Crystal & System & Functional & Remark & r(Mo···O) of the scissile bond in the transition structure [Å] & ν$_{imag}$ of the transition state (magnitude, slab frozen) [cm-1] & net atomic Bader charges summed over the adsorbate in the transition state [e] & ZPE(TS) − ZPE(reactant state) [eV] \\
\hline
reaction MoO2(acac)2* → MoO(acac)2* + O* on Mo(321) precovered with 5.4 CH3 per nm² & 1.67 nm² cell, acac: acetylacetonate & rev-vdW-DF2 & the barrier may be far too high, as the path may not begin at the reactant's lowest pose; the layer rearranges into a higher form than its reference, and a lower one may exist; the search may have missed a lower arrangement of the layer & 2.54 & 80 & -2.66 & 0.03 \\